First-principles data

Formula, Symmetry, System, Theory, Remark, Result
6H-SiC, -, -, LAK, doubtful: it includes the strain energy of another functional's geometry, total energy with respect to the P-6m2 structure -477.3 meV atom⁻¹
GeSb2Te4, -, "sheet, +2% uniaxial strain along a shortest lattice vector", HSE06, "doubtful: the step to a band edge, which was taken from another method's bands, may not hold here", valence band maximum below the vacuum level 4.76 eV
Mg7FeGe4O16, P-1, -, r2SCAN, -, "calculated k-mesh bandgap (can be wider than the actual bandgap, values under 0.1 eV given as 0) 0.76 eV"
Ni2CoTm2, "Cmce, #64", -, PBE, 4f levels left out, "calculated k-mesh bandgap (can be wider than the actual bandgap, values under 0.1 eV given as 0) 0.00 eV"